Simulation summary

Ni3Cu3Ga2 (Pmmm) by PBEsol → B_0 182 GPa
CuMo8 (I4/mmm) by r2SCAN → B_0 250 GPa